Computed values

| compound | space group | case | theory | remark | result |
|---|---|---|---|---|---|
| Zr4CdAlC2 | P-6m2 | - | PBE | - | electronic DOS in a window of about ±0.2 eV centered on the Fermi energy 0.584 states/eV per atom |
| Cd2SSe | P4/mmm | under biaxial strain of +1% in the (001) plane | PBE | doubtful | electronic DOS in a window of about ±0.2 eV centered on the Fermi energy 0.099 states/eV per atom |
| Nb2Zr | I4/mmm | - | PBEsol | - | electronic DOS in a window of about ±0.2 eV centered on the Fermi energy 1.484 states/eV per atom |
| AgLiAsCl | Pmmn | - | PBE+D4 | doubtful: the k-mesh, or the interpolation on it, may be too coarse | electronic DOS in a window of about ±0.2 eV centered on the Fermi energy 0.220 states/eV per atom |
| FeCuK2H6 | P4/mmm | - | AM05 | - | electronic DOS in a window of about ±0.2 eV centered on the Fermi energy 0.437 states/eV per atom; spin polarization around the Fermi energy -78.89 %; largest local magnetic moment (spin contribution) 1.786 μ_B |
| W2TaCN2 | P-6m2 | - | LDA | - | electronic DOS in a window of about ±0.2 eV centered on the Fermi energy 0.304 states/eV per atom |
| rock-salt TiN | Fm-3m | - | WC | - | electronic DOS in a window of about ±0.2 eV centered on the Fermi energy 0.403 states/eV per atom; average v_F 7.327 10⁵ m/s |
| Sr2AgO4 | I4/mmm | - | revTPSS | doubtful | electronic DOS in a window of about ±0.2 eV centered on the Fermi energy 0.116 states/eV per atom |
| WNbS4 | P-6m2 | under biaxial strain of +0.8% in the (0001) plane | GFN1-xTB (tight binding) | - | electronic DOS in a window of about ±0.2 eV centered on the Fermi energy 0.758 states/eV per atom; strain energy E_s 1.437 meV/atom; average of the two in-plane principal stresses (tension taken as positive) 1.488 GPa |
| Zr2Si3C4Ge | P3m1 | - | rev-vdW-DF2 | - | electronic DOS in a window of about ±0.2 eV centered on the Fermi energy 0.174 states/eV per atom |
| Ni2Fe | I4/mmm | - | r2SCAN | - | electronic DOS in a window of about ±0.2 eV centered on the Fermi energy 0.631 states/eV per atom; average v_F 4.736 10⁵ m/s; spin polarization around the Fermi energy -57.13 %; largest local magnetic moment (spin contribution) 2.973 μ_B |
| NiPtGe | I-4m2 | - | LDA | - | electronic DOS in a window of about ±0.2 eV centered on the Fermi energy 0.312 states/eV per atom; average v_F 8.507 10⁵ m/s |
| HgSnSTe | P4/mmm | - | revPBE | - | electronic DOS in a window of about ±0.2 eV centered on the Fermi energy 0.248 states/eV per atom; average v_F 7.546 10⁵ m/s |
| Ga3PdSr | Cmcm | +2% [100] uniaxial strain | r2SCAN | - | electronic DOS in a window of about ±0.2 eV centered on the Fermi energy 0.276 states/eV per atom; strain energy E_s 2.188 meV/atom; uniaxial stress (+ tensile, − compressive) 1.652 GPa |
| Si4GeCSn2 | Cm | - | r2SCAN | - | electronic DOS in a window of about ±0.2 eV centered on the Fermi energy 0.079 states/eV per atom |
| ZnMg | Pm-3m | at 2.5 GPa | PBEsol | - | electronic DOS in a window of about ±0.2 eV centered on the Fermi energy 0.307 states/eV per atom; average v_F 12.81 10⁵ m/s |
| NiSbSe4 | P2/m | under biaxial strain of +0.75% in the (001) plane | revPBE | - | electronic DOS in a window of about ±0.2 eV centered on the Fermi energy 0.542 states/eV per atom; strain energy E_s 0.636 meV/atom; average of the two in-plane principal stresses (tension taken as positive) 0.525 GPa |
| Sn3Ge4C | P3m1 | under biaxial strain of -2.25% in the (10-10) plane | r2SCAN | - | electronic DOS in a window of about ±0.2 eV centered on the Fermi energy 0.096 states/eV per atom |
| Ta2Nb2CN3 | Cmmm | - | PBEsol | - | electronic DOS in a window of about ±0.2 eV centered on the Fermi energy 0.374 states/eV per atom |
| ScLaGe | I4/mmm | - | PBE | - | electronic DOS in a window of about ±0.2 eV centered on the Fermi energy 1.279 states/eV per atom |
| Co2PdSi6 | P-3m1 | - | PBEsol | - | electronic DOS in a window of about ±0.2 eV centered on the Fermi energy 0.249 states/eV per atom |
| Co4GeTi | P-6m2 | at 10 GPa | PBE | - | electronic DOS in a window of about ±0.2 eV centered on the Fermi energy 0.982 states/eV per atom |
| tantalum disilicide | P6/mmm | - | PW91 | doubtful | electronic DOS in a window of about ±0.2 eV centered on the Fermi energy 0.398 states/eV per atom; average v_F 9.070 10⁵ m/s |
| VTaCN | P3m1 | - | SCAN | - | electronic DOS in a window of about ±0.2 eV centered on the Fermi energy 0.620 states/eV per atom; average v_F 3.067 10⁵ m/s |